Calculated properties

Task: estimate the r2SCAN+rVV10 result for Sr₆IrO [P-31m].
Answer: density of states N(E) averaged over approximately E_F ± 0.2 eV 0.621 states/eV per atom